the (11-22)[1-100] symmetric tilt grain boundary in hcp Re by DFT (r2SCAN) → min. Re-Re interatomic distance, d_min 2.57 angstrom